Simulation summary

r2SCAN+U+rVV10 gives monoclinic C20H28MnNa2O26 (C2/m, monoclinic) an a-axis electron effective mass of 2.1 mₑ and an electron effective mass along [010] of 30 mₑ. r2SCAN+rVV10 predicts that tetragonal Tl2HgSnTe4 (I-42m, tetragonal) has an in-plane (ab) electron effective mass of 0.19 mₑ and an electron effective mass along [001] of 0.13 mₑ. r2SCAN+rVV10 gives tetragonal FrAgO (I4/mmm, tetragonal) an in-plane (ab) electron effective mass of 0.31 mₑ and an electron effective mass along [001] of 2.7 mₑ. r2SCAN+rVV10 predicts that monoclinic SrBr2·2H2O (C2/m, monoclinic) has an effective mass of electrons at an angle of 26° to [101] of 0.37 mₑ, an electron effective mass along [010] of 0.40 mₑ and an effective mass of electrons at an angle of 6° to [10−1] of 0.45 mₑ.